compound & symmetry & case & theory & remark & result \\
\hline
Zr$_{7}$Se$_{8}$S$_{6}$ & P-3, No. 147 & - & r2SCAN+rVV10 & - & formation energy from the elements -1.61 eV/atom \\
Pt$_{8}$Si$_{3}$S & P4/nmm, No. 129 & - & r2SCAN meta-GGA & - & net magnetization 0.00 μ_B/atom \\
SbO(SO4)F & P21/c & - & G₀W₀@r2SCAN (with r2SCAN's spin-orbit coupling added) & - & theoretical direct bandgap E$_{g}$,dir (G0W0 with SOC) 6.34 eV; lowest direct bandgap relative to the fundamental bandgap (one-shot GW with spin-orbit interaction) 0.03 eV \\
spinel CdSc$_{2}$Se$_{4}$ & - & - & r2SCAN+rVV10 & - & formation energy from the elements -1.62 eV/atom \\
Cs$_{8}$Sn$_{7}$PoI$_{8}$O$_{48}$ & P3, No. 143 & - & r2SCANh & - & mass per unit volume 4.86 g/cm³ \\
La$_{4}$Ni$_{3}$Ir & Pmm2, No. 25 & - & r2SCAN meta-GGA & - & mass per unit volume 8.31 g/cm³; energy relative to competing phases 22 meV/atom; E$_{coh}$ 5.01 eV/atom; total density of states (TDOS) at E$_{F}$ 0.71 per eV per atom \\
Tl2GaAlTe4 & I-42m & (310) surface & r2SCAN+rVV10 & - & surface energy σ 0.39 J/m2 \\
Mo$_{2}$ReIr$_{2}$B$_{3}$ & P3m1, No. 156 & - & r2SCAN meta-GGA & - & G-modulus 83 GPa; elastic modulus 229 GPa \\
Ir$_{3}$Si (1 3 1) surface & Cmcm, No. 63 & - & r2SCAN meta-GGA & - & ΔE$_{ads}$ of undissociated H$_{2}$O at the r²SCAN level -0.63 eV \\
ScZr$_{2}$Ir$_{3}$SnTe$_{2}$ & Cm, No. 8 & - & r2SCAN+rVV10 & - & formation energy from the elements -0.99 eV/atom \\
Cu2HgSiTe3Se & Cm & - & r2SCAN+rVV10 & - & G-modulus 24 GPa; elastic modulus 63 GPa \\
BaMg$_{3}$Al$_{2}$Si$_{2}$O$_{10}$F$_{2}$ & P-1, No. 2 & - & r2SCAN meta-GGA & - & net magnetization 0.00 μ_B/atom \\
Ti$_{4}$Al$_{3}$Si$_{5}$ (0 0 1) surface & Amm2, No. 38 & - & r2SCAN meta-GGA & - & surface energy σ 1.55 J/m2 \\
Li$_{3}$Zn$_{4}$NbS$_{8}$ (1 1 0) surface & P2, No. 3 & - & r2SCAN meta-GGA & - & surface energy σ 0.43 J/m2 \\
VW & Cmmm & - & r2SCAN meta-GGA & - & net magnetization 0.00 μ_B/atom \\
LiB$_{32}$P$_{32}$ & P-43m, No. 215 & - & r2SCAN+rVV10 & - & mean atomic volume 11.5 Å³/atom \\
BiAuO$_{2}$ (3 1 -1) surface & C2/c, No. 15 & - & r2SCAN meta-GGA & perhaps lowered by a distortion & surface energy σ 0.39 J/m2 \\
Cd$_{2}$TeSe (01-15) surface & R3m, No. 160 & - & r2SCAN meta-GGA & may be polar & surface energy σ 0.40 J/m2 \\
ScSbS$_{3}$ & P2$_{1}$/m, No. 11 & - & r2SCAN+rVV10 & - & formation energy from the elements -1.22 eV/atom \\
GdZn$_{15}$GaGe$_{15}$As$_{24}$P$_{8}$ & P1, No. 1 & - & r2SCAN meta-GGA & the magnetic order is undecided & net magnetization 0.11 μ_B/atom \\
MgV$_{6}$Cu$_{7}$ (0 0 1) surface & C2/m, No. 12 & - & RPBE & - & RPBE ΔE$_{ads}$(*O) 0.31 eV; E$_{ads}$ of CO (RPBE) -0.78 eV; RPBE adsorption energy of O relative to that of CO 1.09 eV \\
Pd$_{7}$Au & Fm-3m, No. 225 & boron at an interstitial site & r2SCAN meta-GGA & - & change in the cell's net magnetic moment due to a single boron interstitial -2.49 μ_B \\
Ta$_{6}$Ni$_{8}$Be$_{15}$ & Fm-3m, No. 225 & - & r2SCAN meta-GGA & - & bulk modulus B 200 GPa \\
ilmenite-type zinc metastannate (0001) surface & - & - & r2SCAN meta-GGA & - & VBM depth below vacuum 7.06 eV \\
Ni$_{5}$Pt$_{4}$ & I4/mmm, No. 139 & - & r2SCAN meta-GGA & - & mean atomic volume 12.9 Å³/atom \\
NaSrZnSiC6 & R3m & - & r2SCAN meta-GGA & - & formation energy from the elements -0.15 eV/atom \\
Th$_{3}$Sc$_{3}$Zr$_{4}$Pt$_{7}$Au$_{3}$Pb$_{7}$Sn$_{3}$ & R3m, No. 160 & - & r2SCAN+rVV10 & - & bulk modulus B 118 GPa \\
half-Heusler MnRhSb & - & - & r2SCAN meta-GGA & - & G-modulus 37 GPa; elastic modulus 101 GPa \\
NaMgWN$_{3}$ & C2/m, No. 12 & - & r2SCAN meta-GGA & - & mass per unit volume 5.76 g/cm³; E$_{coh}$ 4.91 eV/atom \\
Hf$_{2}$NbC$_{2}$N & P-3m1, No. 164 & nonmagnetic calculation & r2SCAN meta-GGA & - & mean atomic volume 11.8 Å³/atom \\
CaV$_{3}$O$_{8}$ & C2/m, No. 12 & - & HSE06 hybrid DFT & the magnetic order is undecided & max. atomic moment 0.77 μ_B; μ$_{0M}$ 0.07 T; min(E$_{non}$-FM) − E$_{FM}$ 0.0 meV per magnetic atom \\
NaRh$_{2}$Au$_{2}$In$_{7}$ (2 0 1) surface & Cmm2, No. 35 & - & r2SCAN meta-GGA & - & ΔE$_{ads}$ of undissociated CO$_{2}$ at the r²SCAN level -0.58 eV \\